Simulation summary

Within r2SCAN, CaHfPd2 in P4/mmm is found to have an interband ε2 (3 eV) of 6.4 and an interband ε2 (5 eV) of 11.

La₅Cu₂Ga₅ in C2/m, no. 12 was studied in r2SCAN, where its interband ε2 (3 eV) equals 10 and its interband ε2 (5 eV) equals 7.4.

Within r2SCAN, AgAuSn₆ in R3̄, no. 148 is found to have an interband ε2 (3 eV) of 8.9 and an interband ε2 (5 eV) of 2.7.

Within r2SCAN, TlCu6O8Br in Fm-3m is found to have an interband ε2 (3 eV) of 5.0 and an interband ε2 (5 eV) of 5.7.

EuTl₂ in P6₃/mmc, no. 194 was studied in r2SCAN, where its interband ε2 (3 eV) equals 12 and its interband ε2 (5 eV) equals 4.1.

La₆RuIr in R3̄, no. 148 was studied in r2SCAN, where its interband ε2 (3 eV) equals 11 and its interband ε2 (5 eV) equals 5.1.

Within r2SCAN, VFeRu₂ in Fm3̄m, no. 225 is found to have an interband ε2 (3 eV) of 34 and an interband ε2 (5 eV) of 10.

Within r2SCAN, Y2Ag3Ga in Pmm2 is found to have an interband ε2 (3 eV) of 7.1 and an interband ε2 (5 eV) of 5.8.

Y₂Sc₂Ga₂O in I4/mmm, no. 139 was studied in r2SCAN, where its interband ε2 (3 eV) equals 9.2 and its interband ε2 (5 eV) equals 8.7.

ZrPt₇Si₂ in I4/mmm, no. 139 was studied in r2SCAN, where its interband ε2 (0.5 eV) equals 19, its interband ε2 (0.75 eV) equals 27, its interband ε2 (1 eV) equals 28, its interband ε2 (1.25 eV) equals 19, its interband ε2 (1.5 eV) equals 21 and its interband ε2 (2 eV) equals 31.

V6Mo in R-3 was studied in r2SCAN, where its interband ε2 (0.5 eV) equals 89, its interband ε2 (0.75 eV) equals 29, its interband ε2 (1 eV) equals 17, its interband ε2 (1.25 eV) equals 17, its interband ε2 (1.5 eV) equals 21 and its interband ε2 (2 eV) equals 24.

Within r2SCAN, ScZrN₂ in R3̄m, no. 166 is found to have an interband ε2 (3 eV) of 2.2 and an interband ε2 (5 eV) of 5.4.

Within r²SCAN+U+rVV10, In₂CrCl₄ in I4/mmm, no. 139 is found to have an interband ε2 (3 eV) of 1.0 and an interband ε2 (5 eV) of 5.3.

Sc2MoAl3 in R-3m was studied in r2SCAN, where its interband ε2 (0.5 eV) equals 47, its interband ε2 (0.75 eV) equals 30, its interband ε2 (1 eV) equals 26, its interband ε2 (1.25 eV) equals 22, its interband ε2 (1.5 eV) equals 21 and its interband ε2 (2 eV) equals 18.

Within r2SCAN, Sc₄CTe₂Se in P2/m, no. 10 is found to have an interband ε2 (3 eV) of 8.6 and an interband ε2 (5 eV) of 9.6.

Within r2SCAN, LaYAu2Si2 in P-3m1 is found to have an interband ε2 (0.5 eV) of 37, an interband ε2 (0.75 eV) of 28, an interband ε2 (1 eV) of 26, an interband ε2 (1.25 eV) of 30, an interband ε2 (1.5 eV) of 24 and an interband ε2 (2 eV) of 14.